First-principles data

We ran PBEsol on CuCrO2 (space group C2/m) and found that its average nearest-neighbor distance at the 2-coordinate Cu site is 1.839 Å.